Simulation summary

- LiPdGaCl6 (space group P-31c): r²SCAN ρ_calc 3.642 g/cm^3, average distance from each atom to its closest neighbor 2.408 Å, a-axis lattice constant 6.133 Å, lattice constant c 11.08 Å, average Cl-site bond length (3 nearest neighbors) 2.464 Å
- TiSiC2 (space group P6_3mc): RPBE harmonic average of the effective mass of holes over crystal directions 0.689 m₀